Calculated properties

C4H3BrN2 (P21/c), at 6 GPa by HLE17 -> computed smallest valence-to-conduction band gap at the same k-point 3.475 eV
ZnAgPO$_{4}$ (#82) by DFT-r2SCAN -> electron effective mass 0.45 m₀
Pd$_{2}$Fe$_{7}$ (#164), on the lattice of Fe7Co2 by DFT-r2SCAN -> net spin moment 2.30 μ_B/atom
RbCaSbBr6 (P312) by PBEsol0 -> computed smallest valence-to-conduction band gap at the same k-point 4.552 eV
PbCdSnTe3 (P3m1), +3.6% biaxial strain in the (0001) plane by HSEsol -> computed smallest valence-to-conduction band gap at the same k-point 0.813 eV
Ni$_{3}$Co (#129) by PBEsol+DMFT -> largest persistent d-electron local moment in the paramagnet 0.889 μB, max. d-shell μ$_{inst}$ 1.659 μB, m*/m$_{band}$ 2.229
Ni$_{4}$GeSi$_{3}$ (#99) by DFT-PBEsol -> a-axis length 4.460 Å, unit-cell parameter c 4.705 Å, volumetric mass density 6.949 g/cm^3, mean NN distance 2.335 Å
Mg$_{2}$RbCsSbP (#164) by PET-OMat-S (machine-learned potential) -> wavenumber of the lowest-lying optical phonon at the Brillouin zone centre (negative if imaginary) 23.59 cm^-1